Calculated properties

Cu3MgV4O14 in P1 by r2SCAN+U+rVV10 -> mass per unit volume 3.70 g/cm³, decomposition energy (negative if stable) 18 meV per atom
Ca2Cu3Si5 in Ibam by r²SCAN -> mass per unit volume 4.23 g/cm³, decomposition energy (negative if stable) 52 meV per atom, E_coh 4.27 eV atom⁻¹, N(EF) 0.23 per eV per atom
NiGeO3 in R-3 by r2SCAN+U -> mass per unit volume 6.18 g/cm³, decomposition energy (negative if stable) 25 meV per atom
FeGa4Al in I4/mcm by r²SCAN -> mass per unit volume 6.34 g/cm³, decomposition energy (negative if stable) 49 meV per atom, E_coh 3.32 eV atom⁻¹, N(EF) 0.33 per eV per atom
Li2TiN2 in P-3m1 by r²SCAN -> mass per unit volume 3.41 g/cm³, decomposition energy (negative if stable) 22 meV per atom, E_coh 4.71 eV atom⁻¹
ErVO3 in Pnma by r²SCAN -> mass per unit volume 8.05 g/cm³, decomposition energy (negative if stable) -35 meV per atom
AgCoPO4 in Pnma by r2SCAN+U+rVV10 -> mass per unit volume 5.32 g/cm³, decomposition energy (negative if stable) 47 meV per atom
YNiSn in Pnma by r²SCAN -> mass per unit volume 7.28 g/cm³, decomposition energy (negative if stable) -40 meV per atom, E_coh 4.72 eV atom⁻¹, N(EF) 0.52 per eV per atom
Cd4Se3S in Pmn21 by r²SCAN -> mass per unit volume 5.34 g/cm³, decomposition energy (negative if stable) 2 meV per atom, E_coh 2.63 eV atom⁻¹
MgPtO3 in R3c by r²SCAN -> mass per unit volume 8.46 g/cm³, decomposition energy (negative if stable) 21 meV per atom, E_coh 4.76 eV atom⁻¹
27R-silicon carbide in R3m by r2SCAN+rVV10 -> mass per unit volume 3.23 g/cm³, decomposition energy (negative if stable) -324 meV per atom, E_coh 6.59 eV atom⁻¹; vs experiment: density 3.21 g/cm³ (27R); SiC (3C, F-43m): cohesive energy 1239.9 kJ/mol (298 K, enthalpy of atomisation from thermochemical data)
CaMn3V4O12 in Im-3 by r²SCAN -> mass per unit volume 4.98 g/cm³, decomposition energy (negative if stable) 3 meV per atom, E_coh 5.80 eV atom⁻¹, N(EF) 0.48 per eV per atom
Gd3CuO6 in P-1 by r²SCAN -> mass per unit volume 7.85 g/cm³, decomposition energy (negative if stable) 14 meV per atom, E_coh 6.27 eV atom⁻¹
AgTiF6 in P-1 by r2SCAN+U+rVV10 -> mass per unit volume 4.25 g/cm³, decomposition energy (negative if stable) -2 meV per atom
Ti10OsSb5 in I422 by r²SCAN -> mass per unit volume 7.30 g/cm³, decomposition energy (negative if stable) 32 meV per atom, E_coh 4.78 eV atom⁻¹, N(EF) 0.63 per eV per atom
GeI3 in Pnma by r2SCAN+rVV10 -> mass per unit volume 4.40 g/cm³, decomposition energy (negative if stable) 2 meV per atom, E_coh 2.38 eV atom⁻¹
CaPtGe2 in Immm by r²SCAN -> mass per unit volume 8.03 g/cm³, decomposition energy (negative if stable) -22 meV per atom, E_coh 4.66 eV atom⁻¹, N(EF) 0.29 per eV per atom
CoZn3 in I4/mmm by r²SCAN -> mass per unit volume 8.33 g/cm³, decomposition energy (negative if stable) 34 meV per atom, E_coh 2.32 eV atom⁻¹, N(EF) 0.13 per eV per atom
Ag2CdSiO4 in I-4 by r²SCAN -> mass per unit volume 6.56 g/cm³, decomposition energy (negative if stable) 73 meV per atom, E_coh 4.32 eV atom⁻¹
Sr3Fe2O5 in Immm by r2SCAN+U -> mass per unit volume 5.18 g/cm³, decomposition energy (negative if stable) 15 meV per atom
Mg2SnF6 in P-31m by r²SCAN -> mass per unit volume 3.83 g/cm³, decomposition energy (negative if stable) 66 meV per atom, E_coh 4.62 eV atom⁻¹
ordered SiTe0.75Se0.25 in P2/c by r2SCAN+rVV10 -> mass per unit volume 5.01 g/cm³, decomposition energy (negative if stable) 384 meV per atom, E_coh 3.46 eV atom⁻¹, N(EF) 0.05 per eV per atom
Mn2Ni in I4/mmm by r²SCAN -> mass per unit volume 7.13 g/cm³, decomposition energy (negative if stable) 4 meV per atom, E_coh 3.90 eV atom⁻¹, N(EF) 0.72 per eV per atom
ordered Sb2Te1.5Se1.5 in R3m by r2SCAN+rVV10 -> mass per unit volume 6.12 g/cm³, decomposition energy (negative if stable) 5 meV per atom, E_coh 2.89 eV atom⁻¹
ScNi4Au in F-43m by r²SCAN -> mass per unit volume 10.24 g/cm³, decomposition energy (negative if stable) -16 meV per atom, E_coh 4.70 eV atom⁻¹, N(EF) 0.84 per eV per atom
VSn2 in Fddd by r²SCAN -> mass per unit volume 7.71 g/cm³, decomposition energy (negative if stable) 38 meV per atom, E_coh 3.78 eV atom⁻¹, N(EF) 0.47 per eV per atom
monticellite (CaMgSiO4) in Pnma by r²SCAN -> mass per unit volume 3.06 g/cm³, decomposition energy (negative if stable) -14 meV per atom, E_coh 6.05 eV atom⁻¹; vs experiment: density 3.047 g/cm³ (298 K)
BaInAlTe4 in I222 by r2SCAN+rVV10 -> mass per unit volume 5.17 g/cm³, decomposition energy (negative if stable) 14 meV per atom, E_coh 3.66 eV atom⁻¹
Ag3ZrTe4 in P-43m by r2SCAN+rVV10 -> mass per unit volume 6.07 g/cm³, decomposition energy (negative if stable) 95 meV per atom, E_coh 3.54 eV atom⁻¹, N(EF) 1.00 per eV per atom
In2Bi in P63/mmc by r²SCAN -> mass per unit volume 8.38 g/cm³, decomposition energy (negative if stable) 85 meV per atom, E_coh 2.33 eV atom⁻¹, N(EF) 0.42 per eV per atom
Ni6O7 in P-1 by r2SCAN+U -> mass per unit volume 6.22 g/cm³, decomposition energy (negative if stable) 56 meV per atom
Mn2TiGa in P4/mmm by r²SCAN -> mass per unit volume 6.95 g/cm³, decomposition energy (negative if stable) 10 meV per atom, E_coh 3.77 eV atom⁻¹, N(EF) 0.41 per eV per atom